Calculated properties

With the Wannier-Mott model (on r2SCAN's masses and permittivity), we obtain for SrGa2P2 [R-3m] an excitonic binding energy EB from the Mott–Wannier model of 0.0075 eV and a Wannier exciton Bohr radius aX of 89.4 Å.
Calculations on CuAsSe2 [Pnma] with the Wannier-Mott model (on r2SCAN's masses and permittivity) yield an excitonic binding energy EB from the Mott–Wannier model of 0.010 eV and a Wannier exciton Bohr radius aX of 43.6 Å.